Simulation summary

orthorhombic Mn3Cr5Co (space group Imm2, orthorhombic) by r2SCAN meta-GGA (remark: doubtful: the cell and its end members may not have kept one structure) => mixing enthalpy with respect to I4/mmm Mn8Co and I4/mmm Cr8Co -199.7 meV per atom